Simulation summary

## tetragonal CuPd3Pt2 [P4/mmm], neutral Pt vacancy defect, periodic cell with 54 atoms
HSE12 results
density of electronic states g(E) within roughly 0.4 eV on either side of the Fermi level: 0.681 states/eV per atom

## hexagonal cesium cobalt trichloride (CsCoCl3) [P63/mmc], Ag substitutional on Co, 1 out of 6
DFT-r2SCAN results
remark: doubtful: the cell isn't fully relaxed
density of electronic states g(E) within roughly 0.4 eV on either side of the Fermi level: 0.581 states/eV per atom
spin polarization P close to the Fermi level: -84.24 %
net spin magnetization integrated over the cell: 16.05 μB
maximum site-projected spin moment: 2.686 μB

## orthorhombic Pt3Ti3GeSi2 [Imm2], neutral Ge vacancy defect, 36-atom simulation cell, with respect to the elemental phases
SevenNet-l3i5 (machine-learned potential) results
E_form: 2.05 eV

## LiNbO3-type zinc metastannate, Cd substitutional on Zn, 1 out of 8
DFT-HSE06 results
theoretical maximum gap around the Fermi energy: 2.957 eV
theoretical E_gap (HOMO-LUMO): 2.957 eV
experiment: undoped ZnSnO3 (R3c): band gap 3.4 eV

## hexagonal MoW3S6Se2 [P-6m2], neutral W-on-Se antisite, 36-atom simulation cell, with respect to the elemental phases
rVV10 results
remark: doubtful
E_form: 5.38 eV

## monoclinic SiGeS2 [C2]
HSE06+D3 results
excess enthalpy over a mechanical mixture of Imma SiS and Imma GeS: 11.12 meV per atom

## cubic CoBaNaH6 [F-43m], Y substitutional on Ba, 1 out of 4
DFT-r2SCAN results
cell parameter a: 7.359 Å
average of the 12 shortest interatomic distances from the doping site: 2.403 Å
change in cell volume per atom: -8.269 %

## hexagonal Ga3CoLa3Ge2 (10-10) surface [P-62m], film thickness 18.6 Å
DFT-HSE06 results
remark: doubtful: it includes the strain energy of another functional's geometry
specific surface energy: 0.95 J m⁻²

## orthorhombic InAg2Mg8 (010) surface [Imm2], film thickness 14.2 Å
HISS results
remark: doubtful: it includes the strain energy of another functional's geometry
specific surface energy: 0.76 J m⁻²

## orthorhombic Pt3Ti2 [Cmcm]
DFT-r2SCAN results
E_f: -1.01 eV/atom

## monoclinic CrTe2I [C2/m]
rVV10 results
remark: without LO-TO splitting
highest phonon wavenumber at q = 0 (without LO–TO splitting): 233 cm⁻¹

## monoclinic W5Nb2Al [Pm]
AM05 results
theoretical band gap: 0.00 eV